aqueous species Ti(H3SiO4)2(OH)3(H2O)⁻, octahedral, singlet, ligand bound by 2 O, protonated at O ×6; ligand, in any protonation state: silicate by B3LYP-D4/C-PCM with no outer waters → shortest bond length from Ti to the ligand's O 1.929 Å, longest bond length from Ti to the ligand's O 1.988 Å, shortest bond length from Ti to hydroxide 1.883 Å, longest bond length from Ti to hydroxide 1.931 Å, bond length from Ti to water 2.258 Å